Simulation summary

Task: estimate the the study of doping limits (r²SCAN, against HSE06's band edges) result for BaGeNa2O4 in I-42m, #121.
Answer: n-type dopability limit below the conduction-band minimum (CBM) 0.75 eV

Q: What does the study of doping limits (r²SCAN+rVV10, against HSE06's band edges) give for AgAsGa2Se2 in I-4m2, #119?
A: The n-type dopability limit below the conduction-band minimum (CBM) is 0.25 eV and the p-type doping limit above the VBM is 0.06 eV.